{"compound": "Hf3TiIn", "space_group": "Cmcm", "method": "r2SCAN+rVV10", "density of states N(E) averaged over approximately EF ± 0.4 eV [states/eV per atom]": 0.924}
{"compound": "Hf3Zr3VBi2", "space_group": "P31m", "method": "EV93", "remark": "doubtful: the average over energy may be far from the value at the Fermi level itself, and can even change the other way", "density of states N(E) averaged over approximately EF ± 0.4 eV [states/eV per atom]": 0.800}
{"compound": "Sr2OTe", "space_group": "Cmcm", "system": "(1 1 0)-oriented surface, slab thickness = 12.2 Å", "method": "SCAN", "remark": "doubtful: it includes the strain energy of another functional's geometry", "surface energy γ [J m-2]": 0.71}
{"compound": "SnPtO4", "space_group": "I41md", "system": "(1 1 0)-oriented surface, slab thickness = 4.6 Å", "method": "HSE06", "electron affinity χ [eV]": 5.71}
{"compound": "CuGa5", "space_group": "I4/mcm", "system": "neutral gallium vacancy (10-fold site), 24-site supercell, μ_Cu at the Cu-rich limit", "method": "LDA", "ΔEf [eV]": 0.07}
{"compound": "ZrTiZn4", "space_group": "F-43m", "system": "neutral Zr vacancy, 24-atom cell", "method": "AM05", "density of states N(E) averaged over approximately EF ± 0.4 eV [states/eV per atom]": 0.873, "spin polarization around the Fermi energy [%]": -3.14, "largest atomic spin magnetic moment [Bohr magnetons]": 0.683}
{"compound": "Sc2SbS", "space_group": "R3m", "system": "(11-20)-oriented surface, slab thickness = 7.4 Å", "method": "HSEsol", "remark": "doubtful: it includes the strain energy of another functional's geometry", "surface energy γ [J m-2]": 1.04}
{"compound": "Ba2CdP2", "space_group": "Cmc21", "system": "(1 0 0)-oriented surface, slab thickness = 6.7 Å", "method": "optPBE-vdW", "E_vac − E_VBM [eV]": 3.56}
{"compound": "ZnIn2SiO6", "space_group": "R-3", "system": "cadmium at the zinc position, 1 of 4 replaced", "method": "PBEsol", "energy of substitution [eV]": 1.10}
{"compound": "HgZnS2", "space_group": "Pmc21", "system": "(010) surface, 13.8 Å film", "method": "r2SCAN", "surface energy γ [J m-2]": 0.26}
{"compound": "FeRh2Co", "space_group": "I-4m2", "system": "neutral rhodium vacancy (site 2 of 2), pure-element reservoirs, 32-atom supercell", "method": "HSE06", "remark": "doubtful: it includes the strain energy of another functional's geometry", "ΔEf [eV]": 1.72}
{"compound": "VNbW2O10", "space_group": "P4mm", "system": "neutral oxygen vacancy (next to 1 Nb and 1 W), pure-element reservoirs, 28-atom supercell", "method": "optPBE-vdW", "remark": "doubtful: it includes the strain energy of another functional's geometry", "ΔEf [eV]": 5.48}